DFT results

Q: What does MACE-MPA-0 (machine-learned potential) give for CaGa2Si2 (#139) (remark: doubtful: the cell and its end members may not have kept one structure)?
A: The energy of mixing from CaGa4 and CaSi4 in the C2/m structure is 68.65 meV/atom.